Simulation summary

Q: What does r2SCAN+rVV10 give for a (001)-oriented surface of monoclinic F₆H₆O₂Zr [C2/c, monoclinic] (H-terminated, with F (out of HF), a half-occupied layer of O, H (out of HF) and H beneath)?
A: The outer atoms move out from slab middle (H) is -0.66 Å.

Q: What does r2SCAN+rVV10 give for a (001)-oriented surface of tetragonal SV₂ [P4/nmm, tetragonal] (S-terminated, with V beneath)?
A: The outer atoms move out from slab middle (S) is 0.02 Å.

Q: What does r2SCAN meta-GGA give for a (101̄0)-oriented surface of CInZr₂ MAX phase [P6₃/mmc, hexagonal] (terminated by In (out of Zr₂In), with 2 Zr (out of Zr₂In) and 2 C beneath)?
A: The outer atoms move out from slab middle (In) is -0.19 Å.

Task: estimate the r2SCAN meta-GGA result for a (110)-oriented surface of C15 Ir₂Y (terminated by a half-occupied layer of Ir, with YIr beneath).
Answer: outer atoms move out from slab middle (Ir) -0.21 Å

Q: What does r2SCAN meta-GGA give for the (103) surface of YbPd2Si2 [I4/mmm] (ending in Pd over Si)?
A: The outer atoms move out from slab middle (Pd) is -0.24 Å.

Task: estimate the r2SCAN meta-GGA result for a (001)-oriented surface of orthorhombic Ba₂CuO₃ [Immm, orthorhombic] (BaO-terminated, with CuO beneath).
Answer: outer atoms move out from slab middle (Ba) 0.01 Å and outer atoms move out from slab middle (O) -0.03 Å

Task: estimate the r2SCAN meta-GGA result for a (100)-oriented surface of zircon lutetium vanadate (O-terminated, with LuVO₂ beneath).
Answer: outer atoms move out from slab middle (O) -0.06 Å

Task: estimate the r2SCAN+rVV10 result for a (101)-oriented surface of tetragonal CH₅B₉Br₅Cs [P4/nmm, tetragonal] (H-terminated, with H beneath).
Answer: outer atoms move out from slab middle (H) 0.03 Å

Q: What does r2SCAN meta-GGA give for a (110)-oriented surface of cubic thorium oxide (ThO₂-terminated, with ThO₂ beneath)?
A: The outer atoms move out from slab middle (Th) is -0.17 Å and the outer atoms move out from slab middle (O) is -0.06 Å.

Q: What does r2SCAN meta-GGA give for a (011̄)-oriented surface of β-magnesium pyrovanadate (O-terminated, with O beneath)?
A: The outer atoms move out from slab middle (O) is 0.41 Å.

Task: estimate the r2SCAN+rVV10 result for a (010)-oriented surface of monoclinic AlCdCuTe₃ [Cm, monoclinic] (AlCdCuTe3-terminated, with AlCdCuTe3 beneath).
Answer: outer atoms move out from slab middle (Cd) -0.56 Å, outer atoms move out from slab middle (Al) -0.62 Å and outer atoms move out from slab middle (Cu) -0.61 Å

Q: What does r2SCAN+rVV10 give for a (101)-oriented surface of monoclinic S₄SeSr₅ [C2/m, monoclinic] (S4SeSr5-terminated, with S4SeSr5 beneath)?
A: The outer atoms move out from slab middle (Sr) is -0.06 Å, the outer atoms move out from slab middle (S) is -0.01 Å and the outer atoms move out from slab middle (Se) is 0.09 Å.

Q: What does r2SCAN meta-GGA give for a (101̄0)-oriented surface of hexagonal C₃SiZr₄ [P6₃/mmc, hexagonal] (terminated by Si (out of Zr₂SiC₂), with 2 Zr (out of Zr₄C₂), 2 C (out of Zr₂SiC₂), Zr₂Si (out of Zr₂SiC₂), Zr₂C₂ (out of Zr₄C₂), Zr₂C₂ (out of Zr₂SiC₂) and Zr₂SiC₂ beneath)?
A: The outer atoms move out from slab middle (Si) is -0.84 Å.

Task: estimate the r2SCAN meta-GGA result for the (111) surface of ScAgInSn [Pmmm] (ending in ScAgInSn over ScAgInSn).
Answer: outer atoms move out from slab middle (In) 0.22 Å, outer atoms move out from slab middle (Sc) -0.14 Å, outer atoms move out from slab middle (Ag) -0.01 Å and outer atoms move out from slab middle (Sn) 0.15 Å

Task: estimate the r2SCAN meta-GGA result for a (110)-oriented surface of cubic Be₄O₇Te [F4̄3m, cubic] (terminated by a half-occupied layer of Be₂O₄, with Be₂TeO₃ beneath).
Answer: outer atoms move out from slab middle (Be) -0.22 Å and outer atoms move out from slab middle (O) 0.04 Å

Task: estimate the r2SCAN meta-GGA result for a (100)-oriented surface of monoclinic KVO₂(SO₄)·3H₂O [P2₁, monoclinic] (O-terminated, with H, 2 O and S beneath).
Answer: outer atoms move out from slab middle (O) -0.04 Å

Q: What does r2SCAN meta-GGA give for a (001)-oriented surface of X2-yttrium monosilicate (Y-terminated, with O and O beneath)?
A: The outer atoms move out from slab middle (Y) is -0.42 Å.

Q: What does r2SCAN meta-GGA give for the (010) surface of RbCuUS3 [Cmcm] (ending in Rb over 2 S)?
A: The outer atoms move out from slab middle (Rb) is -0.41 Å.

Task: estimate the r2SCAN meta-GGA result for a (101̄0)-oriented surface of hexagonal AsMnRu [P6̄2m, hexagonal] (Mn-terminated, with As beneath).
Answer: outer atoms move out from slab middle (Mn) -0.17 Å

Task: estimate the r2SCAN meta-GGA result for the (10-11) surface of Ti2W5 [R-3m] (ending in Ti over W).
Answer: outer atoms move out from slab middle (Ti) -0.17 Å

Task: estimate the r2SCAN meta-GGA result for a (010)-oriented surface of monoclinic C₆TaTi₅ [C2/m, monoclinic] (Ti₂C₂-terminated, with TiTaC₂ beneath).
Answer: outer atoms move out from slab middle (Ti) -0.16 Å and outer atoms move out from slab middle (C) -0.03 Å

Q: What does r2SCAN meta-GGA give for the (100) surface of RhBi2 [P21/c] (ending in Bi over Rh)?
A: The outer atoms move out from slab middle (Bi) is -0.10 Å.

Task: estimate the r2SCAN meta-GGA result for a (0001)-oriented surface of hexagonal Mg₆Sc₂Y [P6/mmm, hexagonal] (terminated by a half-occupied layer of YSc₂, with 6 Mg beneath).
Answer: outer atoms move out from slab middle (Y) -0.02 Å and outer atoms move out from slab middle (Sc) -0.30 Å

Q: What does r2SCAN+rVV10 give for a (010)-oriented surface of orthorhombic SrS₃ (strontium trisulfide) [Aea2, orthorhombic] (S-terminated, with SrS beneath)?
A: The outer atoms move out from slab middle (S) is 0.06 Å.

Q: What does r2SCAN meta-GGA give for a (001)-oriented surface of alpha-As₂BaZn₂ [Pnma, orthorhombic] (As-terminated, with Zn beneath)?
A: The outer atoms move out from slab middle (As) is 0.08 Å.

Q: What does r2SCAN meta-GGA give for a (210)-oriented surface of orthorhombic BCa₂FN₂ [Pnma, orthorhombic] (N-terminated, with F beneath)?
A: The outer atoms move out from slab middle (N) is -0.17 Å.

Task: estimate the r2SCAN+rVV10 result for a (001)-oriented surface of monoclinic NaOH (caustic soda) [P2₁/m, monoclinic] (H-terminated, with O beneath).
Answer: outer atoms move out from slab middle (H) 0.18 Å

Task: estimate the r2SCAN meta-GGA result for a (110)-oriented surface of cubic Ca₆NbO₈ [Fm3̄m, cubic] (terminated by a half-occupied layer of Ca, with 2 O beneath).
Answer: outer atoms move out from slab middle (Ca) -0.17 Å

Task: estimate the r2SCAN meta-GGA result for a (111)-oriented surface of cubic PtSc₂Zn [Fm3̄m, cubic] (terminated by a half-occupied layer of Zn, with Sc beneath).
Answer: outer atoms move out from slab middle (Zn) -0.17 Å

Q: What does r2SCAN meta-GGA give for the (100) surface of Hf2AlGe3 [Amm2] (ending in half a plane of HfGe2 over HfAlGe)?
A: The outer atoms move out from slab middle (Hf) is -0.12 Å.

Task: estimate the r2SCAN meta-GGA result for a (010)-oriented surface of monoclinic MgGa₂S₄ (magnesium gallium sulfide) [C2/c, monoclinic] (MgS₂-terminated, with Ga₂S₂ beneath).
Answer: outer atoms move out from slab middle (S) 0.16 Å and outer atoms move out from slab middle (Mg) -0.40 Å

Task: estimate the r2SCAN meta-GGA result for the (0001) surface of Ti2C [R-3m] (ending in Ti over C).
Answer: outer atoms move out from slab middle (Ti) -0.03 Å